Relaxed structures from a DFT study of Ru substituting for Cu at the coincidence interface of Al-terminated θ-CuAl2(001) with Ta-terminated WC-type TaN(0001)

They can include metastable forms and reference structures, such as a clean host or a free molecule. Learned potentials proposed many of the starting structures, and made any amorphous part.

A periodic cell (Al62Cu30N45RuTa60), relaxed in r2SCAN with the first 48 atoms held:
198
Lattice="6.0007 6.0007 0 -12.0015 6.0007 0 -0.9272 -0.064 23.9931" pbc="T T T"
Cu -1.676 2.666 0.045
Cu 0.016 4.354 0.049
Al -8.408 5.082 0.227
Al -3.831 6.52 0.214
Al -1 6.489 0.239
Al 1.745 6.916 0.224
Al -7.107 9.763 0.186
Al -3.812 3.678 0.258
Al -6.543 7.135 0.324
Al -4.467 9.224 0.326
Al 0.644 2.031 0.43
Al 2.367 4.183 0.426
Al 4.484 6.301 0.42
Al -0.233 8.9 1.346
N -9.531 5.256 20.32
N -7.523 7.259 20.347
N -5.535 9.249 20.348
N -1.137 2.862 20.418
N -3.934 3.651 20.368
N -6.737 4.447 20.389
N 0.883 4.844 20.41
N -1.928 5.659 20.368
N -12.331 6.046 20.366
N -4.745 6.469 20.356
N 2.879 6.842 20.411
N 0.071 7.654 20.395
N -10.321 8.055 20.365
N -2.721 8.462 20.39
N -8.333 10.058 20.376
Ta -4.314 2.047 21.843
Ta -5.137 4.861 21.806
Ta -7.973 5.676 21.791
Ta -0.339 6.023 21.839
Ta -10.721 6.429 21.774
Ta -3.154 6.846 21.805
Ta -8.712 8.436 21.81
Ta -3.969 9.682 21.793
Ta -6.727 10.421 21.815
Ta -1.525 1.22 21.89
Ta 0.488 3.234 21.888
Ta -2.366 4.076 21.852
Ta 2.478 5.23 21.939
Ta -5.948 7.657 21.87
Ta -1.124 8.832 21.93
Cu -6.841 4.748 23.86
Cu -3.059 8.53 23.858
Cu -11.805 5.641 23.961
Cu -9.945 7.494 23.956
Cu -2.865 1.989 1.978
Cu -5.393 5.38 2.045
Cu 0.586 5.557 1.992
Cu -8.279 8.504 1.969
Cu -5.854 10.961 1.98
Cu -2.669 8.134 2.078
Al -1.402 4.009 2.453
Al -9.737 6.369 2.539
Al 1.4 3.248 2.965
Al -0.629 1.213 3.06
Al -7.769 4.437 3.231
Al -4.598 3.244 3.32
Al -3.291 6.032 3.27
Al -6.533 7.305 3.27
Al -4.574 9.291 3.297
Al -0.571 7.32 3.404
Al -7.738 10.377 3.398
Al 2.419 6.18 3.455
Cu -8.671 8.118 4.311
Cu -2.58 2.26 4.356
Cu 0.269 5.19 4.35
Cu -5.614 5.288 4.389
Cu -5.604 11.313 4.385
Cu -2.597 8.291 4.456
Al -4.623 7.33 5.428
Al -0.587 3.195 5.5
Al 2.273 4.141 5.459
Al -3.526 4.308 5.482
Al -6.603 9.217 5.473
Al -6.612 3.296 5.551
Al -7.705 6.145 5.647
Al -10.655 7.24 5.554
Al 1.246 7.328 5.599
Al -1.693 6.26 5.697
Al -3.637 10.319 5.745
Al 4.342 6.183 5.777
Cu -2.655 2.232 6.74
Cu -8.64 8.279 6.738
Cu 0.361 5.263 6.781
Cu -5.498 5.356 6.752
Cu -2.534 8.352 6.942
Cu -5.622 11.364 6.974
Cu -5.086 8.843 7.289
Al -4.88 3.113 7.75
Al -0.188 1.817 7.928
Al -2.721 4.826 7.929
Al -9.533 6.198 8.041
Al -7.402 4.303 8.062
Al -6.713 7.092 8.13
Al 2.133 4.057 8.188
Al 1.751 6.66 8.313
Al -0.97 6.927 8.336
Al -7.056 9.848 8.276
Al -3.894 7.156 8.544
Ru 4.137 6.121 8.588
Cu -0.431 4.216 8.814
Cu -3.66 9.795 8.928
Cu -2.598 2.659 9.018
Cu -5.218 5.109 9.115
Cu -8.665 8.189 9.165
Al -0.366 0.069 10.728
Al 3.692 4.203 10.702
Al 1.605 2.056 10.802
Al -3.923 3.674 10.843
Al 0.885 4.862 10.847
Al -9.509 5.331 10.82
Al -1.82 5.648 10.785
Al 2.947 6.871 10.805
Al 0.11 7.589 10.816
Al -2.663 8.403 10.825
Al -5.466 9.278 10.812
Al -1.085 2.895 10.877
Al -6.785 4.423 10.851
Al -7.396 7.184 10.87
Al -4.7 6.518 10.96
Ta -1.514 1.246 13.13
Ta -4.315 2.04 13.113
Ta 0.49 3.237 13.12
Ta -2.311 4.054 13.128
Ta -5.105 4.841 13.147
Ta 2.494 5.236 13.091
Ta -7.909 5.64 13.094
Ta -0.308 6.034 13.138
Ta -10.717 6.435 13.086
Ta -3.092 6.839 13.136
Ta -5.901 7.657 13.118
Ta -8.711 8.447 13.105
Ta -1.098 8.836 13.113
Ta -3.894 9.636 13.141
Ta -6.709 10.442 13.086
N -1.124 2.859 14.594
N -3.923 3.647 14.592
N -6.722 4.449 14.587
N 0.881 4.848 14.587
N -9.523 5.258 14.572
N -1.915 5.652 14.604
N -12.324 6.049 14.571
N -4.717 6.455 14.596
N 2.875 6.851 14.584
N -7.523 7.257 14.572
N 0.082 7.651 14.595
N -10.317 8.048 14.571
N -2.711 8.45 14.592
N -5.517 9.259 14.579
N -8.321 10.054 14.57
Ta -1.521 1.248 16.029
Ta -4.319 2.045 16.033
Ta 0.481 3.248 16.031
Ta -2.319 4.046 16.036
Ta -5.119 4.847 16.031
Ta 2.48 5.248 16.027
Ta -7.919 5.65 16.014
Ta -0.316 6.047 16.038
Ta -10.722 6.451 16.01
Ta -3.116 6.848 16.033
Ta -5.919 7.65 16.02
Ta -8.72 8.45 16.012
Ta -1.116 8.848 16.032
Ta -3.918 9.65 16.018
Ta -6.722 10.451 16.012
N -1.125 2.85 17.493
N -3.925 3.648 17.488
N -6.725 4.449 17.48
N 0.879 4.85 17.494
N -9.525 5.254 17.462
N -1.921 5.651 17.49
N -12.331 6.054 17.471
N -4.725 6.453 17.478
N 2.876 6.849 17.492
N -7.525 7.254 17.466
N 0.077 7.651 17.493
N -10.328 8.056 17.471
N -2.719 8.453 17.482
N -5.527 9.254 17.467
N -8.329 10.056 17.474
Ta -4.324 2.045 18.948
Ta -2.324 4.048 18.944
Ta -5.126 4.848 18.931
Ta -7.924 5.649 18.913
Ta -0.321 6.049 18.948
Ta -10.728 6.453 18.909
Ta -3.123 6.852 18.932
Ta -5.926 7.652 18.922
Ta -8.726 8.453 18.92
Ta -3.923 9.65 18.914
Ta -6.728 10.452 18.921
Ta -1.526 1.251 18.953
Ta 0.474 3.25 18.953
Ta 2.476 5.25 18.955
Ta -1.123 8.85 18.953

A periodic cell (Al62Cu30N45RuTa60), relaxed in r2SCAN with the first 48 atoms held:
198
Lattice="6.0007 6.0007 0 -12.0015 6.0007 0 -0.9272 -0.064 23.9931" pbc="T T T"
Cu -1.676 2.666 0.045
Cu 0.016 4.354 0.049
Al -8.408 5.082 0.227
Al -3.831 6.52 0.214
Al -1 6.489 0.239
Al 1.745 6.916 0.224
Al -7.107 9.763 0.186
Al -3.812 3.678 0.258
Al -6.543 7.135 0.324
Al -4.467 9.224 0.326
Al 0.644 2.031 0.43
Al 2.367 4.183 0.426
Al 4.484 6.301 0.42
Al -0.233 8.9 1.346
N -9.531 5.256 20.32
N -7.523 7.259 20.347
N -5.535 9.249 20.348
N -1.137 2.862 20.418
N -3.934 3.651 20.368
N -6.737 4.447 20.389
N 0.883 4.844 20.41
N -1.928 5.659 20.368
N -12.331 6.046 20.366
N -4.745 6.469 20.356
N 2.879 6.842 20.411
N 0.071 7.654 20.395
N -10.321 8.055 20.365
N -2.721 8.462 20.39
N -8.333 10.058 20.376
Ta -4.314 2.047 21.843
Ta -5.137 4.861 21.806
Ta -7.973 5.676 21.791
Ta -0.339 6.023 21.839
Ta -10.721 6.429 21.774
Ta -3.154 6.846 21.805
Ta -8.712 8.436 21.81
Ta -3.969 9.682 21.793
Ta -6.727 10.421 21.815
Ta -1.525 1.22 21.89
Ta 0.488 3.234 21.888
Ta -2.366 4.076 21.852
Ta 2.478 5.23 21.939
Ta -5.948 7.657 21.87
Ta -1.124 8.832 21.93
Cu -6.841 4.748 23.86
Cu -3.059 8.53 23.858
Cu -11.805 5.641 23.961
Cu -9.945 7.494 23.956
Cu -5.835 10.958 1.941
Cu -2.861 2.072 2.003
Cu 0.6 5.58 2.009
Cu -8.286 8.509 1.95
Cu -5.399 5.407 2.063
Cu -2.653 8.161 2.091
Al -1.375 4.062 2.436
Al -9.733 6.412 2.53
Al -0.655 1.281 3.044
Al 1.416 3.315 3.014
Al -7.74 4.473 3.227
Al 4.255 4.442 3.296
Al -3.314 6.101 3.332
Al -6.503 7.376 3.266
Al -4.562 9.296 3.274
Al -4.594 3.305 3.356
Al -0.547 7.353 3.433
Al 2.446 6.28 3.459
Cu -8.612 8.265 4.298
Cu -5.585 11.369 4.269
Cu -2.541 2.389 4.425
Cu 0.317 5.241 4.386
Cu -5.601 5.369 4.435
Cu -2.581 8.328 4.482
Al -10.658 7.387 5.245
Al -4.679 7.497 5.535
Al -6.666 9.388 5.479
Al -6.571 3.337 5.568
Al -3.539 4.403 5.56
Al 2.452 4.436 5.553
Al -7.688 6.248 5.606
Al 1.35 7.422 5.634
Al -0.553 3.316 5.708
Al -1.671 6.305 5.739
Al -3.611 10.332 5.652
Al 4.352 6.513 5.866
Cu -8.77 8.371 6.709
Cu -5.591 11.484 6.676
Cu 0.403 5.386 6.826
Cu -5.486 5.468 6.801
Cu -2.666 2.549 6.99
Cu -2.535 8.387 6.954
Cu -5.266 9.103 7.437
Al 0.624 1.718 7.824
Al -5.014 2.98 7.868
Al -9.299 6.074 7.859
Al -7.327 4.324 8.048
Al -7.59 10.417 8.004
Al 2.178 6.564 8.125
Al -6.769 7.236 8.113
Al -2.948 4.759 8.17
Al -0.987 6.821 8.346
Cu -0.763 3.71 8.378
Al 1.708 3.996 8.373
Al -4.031 7.211 8.46
Ru -1.463 0.881 8.76
Cu -3.468 9.687 8.962
Cu -5.358 11.185 8.986
Cu -5.226 5.057 9.15
Cu -8.749 8.291 9.098
Al -1.153 2.777 10.691
Al -3.964 3.682 10.819
Al 3.632 4.057 10.816
Al -6.864 4.432 10.836
Al 0.83 4.821 10.815
Al -1.867 5.608 10.76
Al 2.88 6.818 10.762
Al 0.089 7.598 10.769
Al -5.49 9.296 10.77
Al -0.416 0.051 10.907
Al 1.611 2.021 10.856
Al -9.571 5.288 10.855
Al -4.751 6.536 10.939
Al -7.502 7.226 10.867
Al -2.679 8.354 10.852
Ta -4.323 2.032 13.078
Ta 0.472 3.219 13.093
Ta -2.318 4.026 13.077
Ta -5.128 4.84 13.139
Ta 2.482 5.225 13.093
Ta -7.926 5.635 13.106
Ta -0.311 6.018 13.113
Ta -10.724 6.427 13.124
Ta -3.106 6.816 13.116
Ta -5.926 7.654 13.114
Ta -1.104 8.825 13.099
Ta -3.915 9.626 13.139
Ta -6.729 10.422 13.113
Ta -1.536 1.241 13.153
Ta -8.727 8.428 13.151
N -1.135 2.849 14.585
N -3.929 3.639 14.567
N -6.735 4.441 14.582
N 0.871 4.837 14.576
N -9.531 5.242 14.585
N -1.922 5.636 14.579
N -12.341 6.042 14.585
N -4.729 6.449 14.586
N 2.859 6.843 14.582
N -7.529 7.244 14.588
N 0.076 7.638 14.576
N -10.341 8.046 14.589
N -2.719 8.437 14.579
N -5.529 9.248 14.589
N -8.338 10.048 14.588
Ta -1.532 1.243 16.031
Ta -4.328 2.04 16.021
Ta 0.469 3.243 16.028
Ta -2.327 4.041 16.021
Ta -5.125 4.839 16.022
Ta 2.469 5.243 16.028
Ta -7.926 5.64 16.019
Ta -0.324 6.039 16.025
Ta -10.732 6.443 16.022
Ta -3.122 6.839 16.022
Ta -5.925 7.641 16.023
Ta -8.731 8.444 16.026
Ta -1.123 8.838 16.023
Ta -3.924 9.64 16.02
Ta -6.731 10.445 16.023
N -1.132 2.848 17.49
N -3.929 3.643 17.48
N -6.729 4.442 17.476
N 0.87 4.846 17.491
N -9.53 5.247 17.465
N -1.927 5.645 17.48
N -12.338 6.05 17.477
N -4.729 6.447 17.474
N 2.868 6.846 17.491
N -7.529 7.248 17.47
N 0.072 7.646 17.485
N -10.336 8.053 17.476
N -2.723 8.445 17.477
N -5.531 9.248 17.47
N -8.336 10.053 17.48
Ta -4.328 2.044 18.944
Ta -2.327 4.046 18.939
Ta -5.128 4.845 18.928
Ta -7.925 5.645 18.915
Ta -0.324 6.048 18.944
Ta -10.731 6.45 18.913
Ta -3.125 6.848 18.927
Ta -5.927 7.648 18.923
Ta -8.729 8.45 18.924
Ta -1.125 8.846 18.95
Ta -3.924 9.646 18.915
Ta -6.73 10.449 18.925
Ta -1.53 1.249 18.954
Ta 0.47 3.248 18.952
Ta 2.472 5.248 18.955

A slab (Al62Cu30N45RuTa60), relaxed in r2SCAN with the first 48 atoms held:
198
Lattice="6.0007 6.0007 0 -12.0015 6.0007 0 0 0 35.52" pbc="T T F"
N 1.68 2.054 13.746
N -9.531 5.256 13.701
N -1.928 5.659 13.749
N 5.671 6.046 13.747
N -4.745 6.469 13.737
N -7.523 7.259 13.728
N -5.535 9.249 13.729
N -1.137 2.862 13.8
N -3.934 3.651 13.75
N 3.668 4.057 13.757
N -6.737 4.447 13.77
N 0.883 4.844 13.791
N 2.879 6.842 13.792
N 0.071 7.654 13.776
N -2.721 8.462 13.771
Ta -2.366 4.076 15.233
Ta -5.137 4.861 15.187
Ta -7.973 5.676 15.172
Ta -0.339 6.023 15.22
Ta -10.721 6.429 15.155
Ta -3.154 6.846 15.186
Ta 1.687 8.048 15.224
Ta -8.712 8.436 15.191
Ta -3.969 9.682 15.174
Ta -6.727 10.421 15.196
Ta -1.525 1.22 15.271
Ta 0.488 3.234 15.269
Ta 2.478 5.23 15.32
Ta -5.948 7.657 15.251
Ta -1.124 8.832 15.311
Cu -6.841 4.748 17.242
Cu -3.059 8.53 17.239
Cu -9.945 7.494 17.337
Cu -5.804 11.642 17.342
Cu -2.603 2.602 17.419
Cu -0.912 4.29 17.423
Al -4.739 3.614 17.632
Al -9.335 5.018 17.601
Al -1.927 6.425 17.613
Al -4.758 6.456 17.589
Al 0.818 6.852 17.598
Al -8.035 9.699 17.561
Al -7.471 7.071 17.698
Al -5.394 9.16 17.7
Al -0.283 1.967 17.804
Al 1.44 4.119 17.8
Al 3.557 6.237 17.795
Al -1.16 8.836 18.72
Ta -1.534 1.257 6.513
Ta 0.467 3.257 6.513
Ta -2.331 4.054 6.514
Ta -5.13 4.853 6.507
Ta 2.467 5.257 6.514
Ta -7.932 5.655 6.5
Ta -0.33 6.055 6.515
Ta -10.735 6.457 6.503
Ta -3.13 6.854 6.507
Ta -5.932 7.655 6.5
Ta 1.669 8.055 6.515
Ta -8.734 8.458 6.504
Ta -1.129 8.854 6.508
Ta -3.931 9.655 6.5
Ta -6.734 10.458 6.504
N 1.665 2.059 7.98
N -1.133 2.856 7.989
N -3.932 3.654 7.987
N 3.665 4.058 7.981
N -6.732 4.454 7.979
N 0.868 4.856 7.99
N -9.534 5.257 7.973
N -1.931 5.655 7.987
N 5.665 6.058 7.98
N -4.732 6.455 7.978
N 2.868 6.856 7.99
N -7.534 7.257 7.973
N 0.069 7.655 7.988
N -2.731 8.455 7.979
N -5.534 9.258 7.973
Ta -1.528 1.251 9.416
Ta 0.472 3.252 9.415
Ta -2.326 4.05 9.414
Ta -5.126 4.849 9.405
Ta 2.473 5.251 9.417
Ta -7.927 5.65 9.396
Ta -0.326 6.05 9.416
Ta -10.729 6.452 9.399
Ta -3.125 6.85 9.405
Ta -5.927 7.65 9.397
Ta 1.674 8.05 9.416
Ta -8.729 8.452 9.401
Ta -1.125 8.849 9.409
Ta -3.927 9.65 9.396
Ta -6.729 10.452 9.401
N -9.531 5.253 10.846
N 1.668 2.058 10.859
N -1.13 2.853 10.879
N -3.93 3.651 10.87
N 3.667 4.057 10.863
N -6.73 4.449 10.861
N 0.871 4.853 10.88
N -1.928 5.653 10.87
N 5.666 6.056 10.86
N -4.731 6.454 10.858
N 2.87 6.853 10.88
N -7.53 7.255 10.851
N 0.07 7.653 10.875
N -2.726 8.454 10.861
N -5.531 9.254 10.851
Ta -1.529 1.252 12.337
Ta 0.471 3.251 12.336
Ta -2.327 4.05 12.325
Ta -5.129 4.849 12.31
Ta 2.473 5.251 12.34
Ta -7.926 5.649 12.295
Ta -0.324 6.051 12.329
Ta -10.73 6.453 12.293
Ta -3.126 6.852 12.31
Ta -5.928 7.652 12.303
Ta 1.673 8.048 12.33
Ta -8.728 8.453 12.305
Ta -1.126 8.85 12.333
Ta -3.925 9.65 12.295
Ta -6.73 10.452 12.306
Cu -3.784 1.977 19.346
Cu -9.14 8.399 19.319
Cu -6.729 10.85 19.299
Cu -0.323 5.449 19.376
Cu -6.339 5.257 19.454
Cu -3.561 8.019 19.457
Al -2.307 3.968 19.838
Al -10.626 6.309 19.889
Al -1.502 1.174 20.363
Al 0.52 3.191 20.398
Al -8.689 4.346 20.643
Al -5.471 9.163 20.635
Al -5.538 3.141 20.726
Al 3.394 4.312 20.678
Al -4.266 5.97 20.672
Al -7.38 7.2 20.662
Al 1.531 6.144 20.757
Al -1.481 7.21 20.769
Cu -9.502 8.101 21.633
Cu -6.417 11.246 21.624
Cu -3.457 2.234 21.711
Cu -6.51 5.167 21.842
Cu -0.541 5.156 21.77
Cu -3.516 8.17 21.848
Al 0.431 1.288 22.75
Al -7.421 9.175 22.824
Al -1.449 3.182 22.942
Al 1.543 4.215 22.871
Al -4.42 4.254 22.87
Al 3.491 6.194 22.862
Al -8.556 6.066 22.976
Al -2.555 6.124 23.021
Al -5.563 7.217 23.016
Al 0.434 7.219 23.038
Al -1.517 9.108 23.021
Al -4.491 10.188 23.063
Cu -9.451 8.194 24.01
Cu -3.517 2.28 24.108
Cu -6.517 11.268 24.052
Cu -6.407 5.073 24.256
Cu -0.453 5.203 24.273
Cu -3.588 8.177 24.317
Cu -5.966 8.99 24.895
Al -10.505 6.285 25.098
Al -1.447 1.226 25.173
Al 0.651 3.136 25.183
Al 3.54 4.158 25.242
Al 1.659 6.102 25.321
Al -7.588 7.059 25.34
Al -2.561 10.24 25.343
Al -4.121 4.564 25.511
Al -0.028 8.645 25.465
Cu -1.818 3.618 25.586
Al -2.086 6.697 25.569
Al -4.917 7.112 26.236
Cu -3.654 2.191 26.471
Cu -6.353 11.286 26.555
Cu -6.395 5.075 26.65
Ru -9.454 8.069 26.733
Cu -4.513 9.521 26.886
Al -0.456 5.037 27.042
Al -7.049 9.065 27.292
Al 0.118 1.927 27.482
Al 2.082 4.283 27.574
Al -10.187 5.807 27.679
Al 3.818 6.377 27.661
Al -3.008 5.551 27.931
Al -1.194 7.571 27.966
Al -5.039 3.495 28.146
Al 1.268 6.76 28.103
Al -2.223 10.051 28.08
Al -2.143 3.106 28.191
Al -7.814 6.702 28.157
Al -3.79 7.964 28.668
Al -5.518 5.969 28.991

A slab (Al62Cu30N45RuTa60), relaxed in r2SCAN with the first 48 atoms held:
198
Lattice="6.0007 6.0007 0 -12.0015 6.0007 0 0 0 35.52" pbc="T T F"
N 1.68 2.054 13.746
N -9.531 5.256 13.701
N -1.928 5.659 13.749
N 5.671 6.046 13.747
N -4.745 6.469 13.737
N -7.523 7.259 13.728
N -5.535 9.249 13.729
N -1.137 2.862 13.8
N -3.934 3.651 13.75
N 3.668 4.057 13.757
N -6.737 4.447 13.77
N 0.883 4.844 13.791
N 2.879 6.842 13.792
N 0.071 7.654 13.776
N -2.721 8.462 13.771
Ta -2.366 4.076 15.233
Ta -5.137 4.861 15.187
Ta -7.973 5.676 15.172
Ta -0.339 6.023 15.22
Ta -10.721 6.429 15.155
Ta -3.154 6.846 15.186
Ta 1.687 8.048 15.224
Ta -8.712 8.436 15.191
Ta -3.969 9.682 15.174
Ta -6.727 10.421 15.196
Ta -1.525 1.22 15.271
Ta 0.488 3.234 15.269
Ta 2.478 5.23 15.32
Ta -5.948 7.657 15.251
Ta -1.124 8.832 15.311
Cu -6.841 4.748 17.242
Cu -3.059 8.53 17.239
Cu -9.945 7.494 17.337
Cu -5.804 11.642 17.342
Cu -2.603 2.602 17.419
Cu -0.912 4.29 17.423
Al -4.739 3.614 17.632
Al -9.335 5.018 17.601
Al -1.927 6.425 17.613
Al -4.758 6.456 17.589
Al 0.818 6.852 17.598
Al -8.035 9.699 17.561
Al -7.471 7.071 17.698
Al -5.394 9.16 17.7
Al -0.283 1.967 17.804
Al 1.44 4.119 17.8
Al 3.557 6.237 17.795
Al -1.16 8.836 18.72
Ta -1.534 1.257 6.513
Ta 0.467 3.257 6.513
Ta -2.331 4.054 6.514
Ta -5.13 4.853 6.507
Ta 2.467 5.257 6.514
Ta -7.932 5.655 6.5
Ta -0.33 6.055 6.515
Ta -10.735 6.457 6.503
Ta -3.13 6.854 6.507
Ta -5.932 7.655 6.5
Ta 1.67 8.055 6.515
Ta -8.734 8.458 6.504
Ta -1.129 8.854 6.508
Ta -3.931 9.655 6.5
Ta -6.734 10.458 6.504
N 1.665 2.059 7.98
N -1.133 2.856 7.989
N -3.932 3.654 7.987
N 3.666 4.059 7.981
N -6.732 4.454 7.979
N 0.868 4.856 7.99
N -9.534 5.257 7.973
N -1.931 5.655 7.987
N 5.665 6.059 7.98
N -4.732 6.455 7.978
N 2.868 6.856 7.99
N -7.534 7.257 7.973
N 0.069 7.655 7.988
N -2.731 8.455 7.979
N -5.534 9.258 7.973
Ta -1.528 1.251 9.416
Ta 0.472 3.252 9.415
Ta -2.326 4.05 9.414
Ta -5.126 4.849 9.405
Ta 2.473 5.251 9.417
Ta -7.927 5.65 9.396
Ta -0.326 6.05 9.416
Ta -10.729 6.452 9.398
Ta -3.125 6.85 9.405
Ta -5.927 7.651 9.397
Ta 1.674 8.05 9.416
Ta -8.729 8.452 9.401
Ta -1.125 8.849 9.409
Ta -3.926 9.65 9.396
Ta -6.729 10.452 9.401
N -9.531 5.253 10.846
N 1.668 2.058 10.859
N -1.13 2.853 10.879
N -3.93 3.651 10.87
N 3.667 4.057 10.863
N -6.73 4.449 10.861
N 0.871 4.853 10.88
N -1.928 5.653 10.87
N 5.666 6.056 10.86
N -4.731 6.454 10.858
N 2.871 6.853 10.88
N -7.53 7.255 10.851
N 0.07 7.653 10.875
N -2.726 8.454 10.861
N -5.531 9.254 10.851
Ta -1.529 1.252 12.337
Ta 0.471 3.251 12.336
Ta -2.327 4.05 12.325
Ta -5.129 4.849 12.311
Ta 2.473 5.251 12.34
Ta -7.926 5.649 12.295
Ta -0.324 6.051 12.329
Ta -10.73 6.453 12.293
Ta -3.126 6.852 12.31
Ta -5.928 7.652 12.303
Ta 1.673 8.048 12.33
Ta -8.728 8.453 12.305
Ta -1.126 8.85 12.333
Ta -3.925 9.65 12.295
Ta -6.73 10.452 12.305
Cu -3.78 1.964 19.348
Cu -9.149 8.391 19.324
Cu -6.734 10.839 19.304
Cu -0.317 5.439 19.373
Cu -6.33 5.266 19.452
Cu -3.548 8 19.452
Al -2.299 3.954 19.848
Al -10.624 6.303 19.891
Al -1.509 1.154 20.376
Al 0.528 3.167 20.411
Al -8.662 4.346 20.622
Al -5.455 9.153 20.631
Al -5.526 3.138 20.722
Al 3.385 4.29 20.687
Al -4.239 5.953 20.666
Al -7.383 7.216 20.67
Al 1.527 6.123 20.757
Al -1.466 7.2 20.756
Cu -6.424 11.226 21.62
Cu -3.462 2.2 21.723
Cu -9.499 8.098 21.66
Cu -0.564 5.117 21.751
Cu -6.49 5.186 21.827
Cu -3.489 8.174 21.844
Al 0.45 1.259 22.75
Al -4.382 4.235 22.851
Al 1.516 4.178 22.896
Al 3.455 6.145 22.865
Al -7.468 9.158 22.871
Al -1.469 3.122 22.954
Al -8.554 6.088 22.98
Al -2.553 6.137 23.013
Al 0.423 7.158 23.03
Al -5.539 7.261 22.992
Al -1.459 9.112 22.967
Al -4.476 10.176 23.031
Cu -6.523 11.241 24.002
Cu -3.557 2.212 24.122
Cu -9.476 8.182 24.104
Cu -6.33 5.115 24.211
Cu -0.533 5.15 24.251
Cu -3.531 8.194 24.32
Cu -5.943 9.002 24.903
Al -10.496 6.149 25.085
Al 0.523 3.067 25.15
Al -1.553 1.085 25.255
Al -8.432 4.285 25.255
Al 1.6 5.936 25.324
Al -7.562 7.098 25.337
Al 3.678 4.111 25.436
Al -4.174 4.463 25.514
Al -0.111 8.575 25.461
Cu -1.912 3.508 25.593
Al -2.121 6.608 25.606
Al -4.873 7.037 26.138
Cu -3.771 2.049 26.485
Cu -6.389 5.131 26.601
Ru -6.301 11.312 26.623
Cu -9.517 7.926 26.683
Cu -4.225 9.401 26.672
Al -0.531 4.903 27.03
Al 0.021 1.719 27.494
Al -6.638 9.044 27.484
Al 1.862 4.039 27.564
Al 3.725 6.08 27.74
Al -10.164 5.612 27.771
Al -3.048 5.395 27.927
Al -2.039 9.94 27.982
Al -5.156 3.397 28.101
Al -7.815 6.748 28.084
Al -1.187 7.403 28.054
Al -2.222 2.944 28.206
Al 1.248 6.591 28.175
Al -3.779 7.883 28.588
Al -5.532 5.895 28.943
